Computed values

formula; space group; system; method; remark; result
gas-phase dissociative electron attachment e⁻ + TiCpCl → TiCp + Cl⁻; -; -; ωB97M-V//ωB97X-D3(BJ); "not checked against measurements; a ground state's spin is unsure"; thermochemical threshold at 0 K 1.96 eV
Lu3Pt4 intermetallic; R-3; r2SCAN-relaxed structure; PBEsol + Boltzmann transport with a constant mean free path; not checked against measurements; "three-axis average of the transverse orbital MR at a field-mean free path product of 100 T nm 2.8 %; three-axis average of the transverse orbital MR at a field-mean free path product of 1000 T nm 60 %; relative resistivity change from orbital motion in a longitudinal magnetic field, averaged over three axes at Bℓ = 100 T nm 1.5 %; relative resistivity change from orbital motion in a longitudinal magnetic field, averaged over three axes at Bℓ = 1000 T nm 26 %"
amorphous In-Ga-Zn-O (In:Ga:Zn = 2:2:1); -; "Ga atom (bonded to 4 O; 3.86 Å from the defect) at interstitial H (charge +1; as a hydroxyl; nearest metals Ga at 2.4 Å, In at 2.5 Å, Ga at 2.7 Å, Ga at 2.8 Å and In at 3.2 Å)"; LAK on r²SCAN geometries; "such values missed their lab check; a learned potential made the glass"; ⁷¹Ga quadrupolar coupling constant C_Q 18.3 MHz
low-density amorphous InGaZnO4 (4.75 g/cm³); -; "O atom (bonded to 3 In and 1 Ga; to 2 In and 1 Ga without the defect; 2.51 Å from the defect) at an O vacancy holding one H (charge -1; as H on metal; the missing O was bonded to 2 In and 1 Ga; nearest metals Ga at 1.9 Å, In at 2.0 Å, In at 2.2 Å, Zn at 3.3 Å and Zn at 3.4 Å)"; DFT (r2SCAN); "not checked against measurements; a learned potential made the glass; the structure isn't a minimum in HSE06; metals trap two of the electrons, and in HSE06 such forms are almost never as stable as charge +1; without the cell's charged background, about 0.2 eV higher per unit of positive charge; with the core hole its sign may differ"; "initial-state O 1s core-level binding energy shift relative to the O average in the defect-free film 0.36 eV; initial-state oxygen 1s core-electron binding energy minus that of the same atom without the defect 0.53 eV"
adsorbed BH on the (111) surface of nickel; -; surface cell area 0.85 nm²; optB88-vdW//rev-vdW-DF2; not checked against measurements; "integral formation energy per adsorbate at 18.9 nm⁻², BH3(g)/H2(g) references -1.22 eV; integral formation energy per adsorbate at 21.2 nm⁻², BH3(g)/H2(g) references -1.10 eV"
threefold-coordinated Ge with two Si and one Ge neighbours and an unpaired dangling bond, near SiO2 on relaxed Si0.5Ge0.5(001); -; Si0.5Ge0.5 side of interface 1, d = 0.9 Å; HISS; "one site in one model; shallow levels aren't counted"; "stable charge state q at EF = EV (Si0.5Ge0.5) 0.00 e; lowest-energy charge state with the Fermi level at the Si0.5Ge0.5 CBM -1 e"
hcp calcium; -; monocrystalline with (0001) top facet, current flow in the plane of that facet and normal to [11-20], zero surface specularity; r²SCAN + a Boltzmann size-effect model; not checked against measurements; "295 K resistivity of a square nanowire, 5 nm × 5 nm cross-section 41.8 micro-ohm cm; 295 K resistivity of a square nanowire, 10 nm × 10 nm cross-section 25.9 micro-ohm cm; 295 K resistivity of a square nanowire, 20 nm × 20 nm cross-section 17.5 micro-ohm cm"
amorphous Al2O3 with 7.2 OH per 100 Å² of surface; -; WOCl4 adsorbed, 1.11 nm² surface unit cell, gas-phase pressure of 10 Pa; transition-state theory on r²SCAN+rVV10; "not checked against measurements; includes a surface proton's move; one patch of a glass that a learned potential made; the slab has a lower form"; log10 θeq of the intact molecule at 250 °C, neglecting reactions 0.0
barium osmium phosphide BaOs2P2; I4/mmm; r2SCAN-relaxed structure; LAK + Boltzmann transport with a constant mean free path; not checked against measurements; "three-axis average of the transverse orbital MR at a field-mean free path product of 100 T nm 0.59 %; three-axis average of the transverse orbital MR at a field-mean free path product of 1000 T nm 34 %; relative resistivity change from orbital motion in a longitudinal magnetic field, averaged over three axes at Bℓ = 100 T nm 0.23 %; relative resistivity change from orbital motion in a longitudinal magnetic field, averaged over three axes at Bℓ = 1000 T nm 5.8 %"
the gas-phase dissociative ionization e⁻ + Rh(O2CH) → Rh⁺ + O2CH + 2 e⁻; -; -; r²SCAN-D4//ωB97X-D3(BJ); "not checked against measurements; an atom's spin-orbit lowering may be too small"; thermochemical threshold at 0 K 11.20 eV
fragmentation of gas-phase P(NCO)3⁺ to NCO⁺ and neutral P(NCO)2; -; -; ωB97M-V//ωB97X-D3(BJ); not checked against measurements; dissociation energy D_0 6.24 eV
reaction Ru(EtCp)* → Ru(cyclo[C(CHCH3)CHCHCHCH])* + H* on Al-terminated RuAl(100); -; -; harmonic transition-state theory on rev-vdW-DF2; this method missed its lab check on barriers; "decadic logarithm of the forward rate coefficient in s⁻¹ at 200 °C 1.4; decadic logarithm of the forward rate coefficient in s⁻¹ at 300 °C 3.4; decadic logarithm of the forward rate coefficient in s⁻¹ at 400 °C 4.8; log10 of the backward rate constant in site⁻¹ s⁻¹ at 300 °C and unit coverages 8.4"
NH2/NH-terminated a-Si3N4 (4.3 NH2 nm⁻², 4.3 NH nm⁻²); -; "C atom (bonded to 3 H and C; one of 3 alike) of intact adsorbed GaEt3, 0.86 nm⁻² coverage"; PBEsol ΔSCF on r²SCAN+rVV10 geometries; "its lab check passed, but had no case like this; one small patch, and a learned potential made the glass; the surface is metastable, as it has a lower form"; EB(C 1s) (adsorbate-free surface E_vac = 0, calibrated to one experimental line) 288.66 eV
fourth transition state in the aqueous cleavage of the Si-N bond of Si(NH2)2F-NHSiH3 (a cluster model of silicon nitride) by HF; -; "3 further explicit waters, etchant at 1 mol/L, associative path; at this point: H transfer"; B3LYP-D4/C-PCM; -; "r(Si–N_leaving) 1.913 angstrom; imaginary frequency magnitude 736 cm^-1"
CsCl-type NiAl(110) with one surface Ni vacancy per cell; -; A = 93 Å² per surface cell; DFT (r2SCAN); not checked against measurements; "k∥-conserving fraction of electron reflection 0.77; electron interband reflection coefficient 0.06"
pristine anatase TiO2(101); -; ordered monolayer of the alcohol C8H18O (R-OH → RO* + H*, R = octyl, H* on a surface anion), molecular coverage 2.58 nm⁻², 1 per periodic cell; rev-vdW-DF2; "this kind of calculation missed its lab check; protons moved, so the layer isn't quite the equation's product"; height of the monolayer's topmost atom above that of the uncoated surface, excluding hydrogen atoms 5.9 angstrom